First-principles data

Task: estimate the PET-OMAD-S (machine-learned potential) result for YSc2InN4 (I-4m2).
Answer: energy of formation -1.41 eV per atom

Task: estimate the SevenNet-0 (machine-learned potential) result for Mg2CdZnTeSO2 (Pm).
Answer: energy of formation -1.23 eV per atom

Q: What does PBE give for 3R-gallium(II) selenide (remark: doubtful: it includes the strain energy of another functional's geometry)?
A: The energy of formation is -0.59 eV per atom.
Experiment gives GaSe (phase not stated) a formation enthalpy of -146.4 kJ/mol (298 K).

Task: estimate the LDA result for Zn4TeS2Se (Pm).
Answer: energy of formation -0.64 eV per atom